Simulation summary

According to PBEsol on rescaled r²SCAN geometries, a free-standing 0.43 nm thick (0001) film of TaN [P-6m2] (3 atomic layers, both faces Ta-terminated) (remark: this method missed its lab check on elements' work functions) has a workfunction ϕ of 5.01 eV.

According to rev-vdW-DF2, NH₃ adlayer on Si-terminated RhSi(011), MnP structure type, axes chosen so that b < a < c (1.58 nm² cell) has an eΦ at an adsorbate coverage of 0.6 per nm² of 4.08 eV, a Bader net charge per adsorbed species (mean) at 0.6/nm² of 0.01 e, an eΦ at an adsorbate coverage of 2.5 per nm² of 2.49 eV, a Bader net charge per adsorbed species (mean) at 2.5/nm² of -0.03 e, an eΦ at an adsorbate coverage of 3.8 per nm² of 2.05 eV and a Bader net charge per adsorbed species (mean) at 3.8/nm² of -0.08 e.

At the r²SCAN+rVV10 level, pseudomorphic Re on Pt(100) (3 monolayers) shows an electronic work function (EWF) of 4.77 eV, a minimum first-layer–substrate Pt distance of 2.72 Å, a Bader atomic charge averaged over the first layer of 0.35 e, a surface-layer spin moment per atom, magnitude, from Hirshfeld analysis of 0.00 μB and a top-layer εd relative to EF of -0.72 eV.

At the rev-vdW-DF2 level, an adlayer of acac on Ru(0001) (1.02 nm² cell, acac: acetylacetonate) (remark: a forced packing, past saturation) shows an eΦ at an adsorbate coverage of 5.9 per nm² of 4.71 eV and a Bader net charge per adsorbed species (mean) at 5.9/nm² of -0.50 e.

At the r²SCAN+rVV10 level, pseudomorphic Ti on Ru(0001) (2 monolayers) shows an electronic work function (EWF) of 4.48 eV, a minimum first-layer–substrate Ru distance of 2.60 Å, a surface-layer spin moment per atom, magnitude, from Hirshfeld analysis of 0.97 μB and a top-layer εd relative to EF of 1.36 eV.

According to r²SCAN+rVV10, pseudomorphic Re on V(110) (2 monolayers) (remark: the slab's magnetism may be an artefact) has an electronic work function (EWF) of 5.54 eV, a minimum first-layer–substrate V distance of 2.60 Å, a Bader atomic charge averaged over the first layer of -0.34 e, a surface-layer spin moment per atom, magnitude, from Hirshfeld analysis of 0.00 μB and a top-layer εd relative to EF of -1.20 eV.

At the r²SCAN+rVV10 level, pseudomorphic ruthenium on rhodium (111) (1 monolayer) (remark: the slab's magnetism may be an artefact) shows an electronic work function (EWF) of 5.31 eV, a minimum first-layer–substrate Rh distance of 2.60 Å, a Bader atomic charge averaged over the first layer of 0.03 e, a surface-layer spin moment per atom, magnitude, from Hirshfeld analysis of 0.00 μB and a top-layer εd relative to EF of -1.58 eV.

According to RPBE on rescaled r²SCAN geometries, a freestanding 0.51 nm (111) film of cobalt monosilicide [P2₁3] (8 atomic layers, unlike faces with the top one Co-terminated and cut 0.71 Å above the next Si layer) (remark: this method missed its lab check on elements' work functions) has a WF (avg. of top and bottom faces) of 4.67 eV.

At the rev-vdW-DF2 level, I adlayer on the mixed Al/Ir-terminated IrAl(110) surface (1.02 nm² cell) shows an eΦ at an adsorbate coverage of 6.8 per nm² of 4.98 eV, a Bader net charge per adsorbed species (mean) at 6.8/nm² of -0.33 e, an eΦ at an adsorbate coverage of 7.8 per nm² of 4.95 eV, a Bader net charge per adsorbed species (mean) at 7.8/nm² of -0.34 e, an eΦ at an adsorbate coverage of 8.8 per nm² of 5.10 eV and a Bader net charge per adsorbed species (mean) at 8.8/nm² of -0.28 e.

According to RPBE//r²SCAN+rVV10, N/RuAl(110) with 1.0 N atoms nm⁻² adsorbed on the originally clean surface (1.00 nm² cell) (remark: r2SCAN+rVV10 missed its lab check on level shifts; r2SCAN+rVV10's magnetism here may be an artefact) has an electronic work function of 4.70 eV and a Φ(modified) − Φ(unmodified) of 0.12 eV.

At the r²SCAN+rVV10 level, pseudomorphic Pt on bare TiN(100) (3 monolayers) shows an electronic work function (EWF) of 5.78 eV, a minimum first-layer–substrate N distance of 2.07 Å, a Bader atomic charge averaged over the first layer of -0.24 e, a surface-layer spin moment per atom, magnitude, from Hirshfeld analysis of 0.40 μB and a top-layer εd relative to EF of -2.11 eV.

At the rev-vdW-DF2 level, OH adlayer on Si-terminated NbSi₂(101̄2) (1.53 nm² cell) shows an eΦ at an adsorbate coverage of 0.7 per nm² of 4.76 eV, a Bader net charge per adsorbed species (mean) at 0.7/nm² of -0.79 e, an eΦ at an adsorbate coverage of 2.0 per nm² of 4.42 eV, a Bader net charge per adsorbed species (mean) at 2.0/nm² of -0.80 e, an eΦ at an adsorbate coverage of 3.9 per nm² of 4.07 eV and a Bader net charge per adsorbed species (mean) at 3.9/nm² of -0.81 e.